First-principles data

Q: What does r2SCAN give for diffusion of the pair of substitutional P and a vacancy on Si sites along the (011) twin boundary in C54 TiSi2 (with a the shortest axis and c the longest) (remark: not checked against measurements)?
A: The ΔE_seg (reference: same defect in bulk TiSi2, negative = segregation favored) is -0.44 eV.

Task: estimate the PBEsol result for diffusion of the Si vacancy along the coincidence interface of C54 TiSi2(001) with N-terminated TiN(111) (matched at 7:19 surface cells, rotated by 4.2°, TiN strained by -3.1% and -3.6%, with a the shortest axis and c the longest) (remark: the same calculation in r2SCAN missed its lab check; an idealized interface).
Answer: ΔE_seg (reference: same defect in bulk TiSi2, negative = segregation favored) -3.08 eV